Simulation summary

Q: What does r²SCAN+rVV10 give for a surface O atom (bonded to H and 2 Hf; accepting an H bond from O, donating an H bond to O; 0.4 Å below the adsorbate-free surface's top heavy atom) beside reacted hexafluoroacetylacetone (enol) (split into C5HF6O2 (on Hf) and H (on O)) on aminated (001)-oriented monoclinic HfO2 with surface densities of 3.8 nm⁻² for bridging NH2 and 3.8 nm⁻² for bridging OH (surface coverage 0.95 nm⁻²) (remark: the surface is metastable, as it has a lower form; other products may be lower)?
A: The bond length d(O-H) is 1.01 Å, the shortest O–Hf bond is 2.11 Å, the O-Hf bond length (max) is 2.12 Å, the H···A hydrogen-bond length (accepted from O) is 1.62 Å and the hydrogen-bond distance from the donated H to the O acceptor is 1.54 Å.

Task: estimate the r²SCAN+rVV10 result for the reaction H* + H* → H2(g) (recombinative desorption) at two bonded surface atoms (Ga-H and N-H) on otherwise clean GaN(10-10) under +1.5% in-plane strain (surface supercell of 1.35 nm²).
Answer: R(H-H) in the transition-state geometry, new bond 0.94 Å, transition-state interatomic distance of the Ga–H bond broken in the reaction 1.88 Å, transition-state interatomic distance of the N–H bond broken in the reaction 1.56 Å and lower bound on the imaginary frequency of the transition state 1169 1/cm

Q: What does optB86b-vdW on r²SCAN geometries give for Zn migration by the interstitial mechanism in Ti2CN (space group I41/amd) (an ordered alloy) (remark: not checked against measurements)?
A: The activation energy for migration in the [100] direction is 1.41 eV, the E_m (3D) is 1.65 eV and the solution energy at the highest saddle point, relative to bulk Zn is 9.38 eV.

Q: What does rev-vdW-DF2//r²SCAN+rVV10 give for the reaction O-H* + SiMe3(NHSiMe3) → O-SiMe3* + SiMe3(NH2) (first ligand exchange) on non-crystalline InGaZnO4 bearing 6.9 surface OH groups per nm² (simulation cell of area 1.16 nm²) (remark: r2SCAN+rVV10 missed its lab check on barriers; one patch of a glass that a learned potential made)?
A: The energy barrier relative to the adsorbed reactants is 1.04 eV, the barrier height measured from the separated reactants is -0.17 eV, the back-reaction barrier from the surface-bound products is 1.54 eV and the overall kinetic barrier (largest E_later − E_earlier over all pairs of states, counting desorption) is 1.04 eV.